Calculated properties

When monoclinic scandium sulfide Sc2S3 (space group C2/m) (-0.75% strain applied along the [010] axis) is calculated with LDA, the atomic volume is 19.8 Å3/atom.
We ran r²SCAN on MgCuGaSe3 (space group Cm) and found that its atomic volume is 23.3 Å3/atom.
When cubic LiPF6 (space group Fm-3m) is calculated with PBEsol, the atomic volume is 12.3 Å3/atom.
When rhombohedral hafnium selenide HfSe2 (space group R-3m) (pressure: 2 GPa) is calculated with HSE06+D3, the atomic volume is 24.4 Å3/atom.
We ran MS0 on CaGeP2 (space group I-42d) and found that its atomic volume is 23.4 Å3/atom.
When tetragonal zinc lead phosphide ZnPbP2 (space group I-42d) is calculated with PET-OMat-S+D3(BJ) (machine-learned potential), the atomic volume is 23.6 Å3/atom.
When tetragonal Zr-Zn-In compound Zr2ZnIn (space group P4/mmm) is calculated with HSE06, the atomic volume is 20.1 Å3/atom.
We ran SG4 on orthorhombic ordered MoAs0.5P0.5 (space group Pmn21) and found that its atomic volume is 14.9 Å3/atom.